[r2SCAN] NbO4Ti [I-4m2]: net magnetic moment μ = 0.13 μB/atom